DFT results

With HSE06, we obtain for orthorhombic Gd2GaSbO7 (Imma) a calculated energy band gap of 4.23 eV.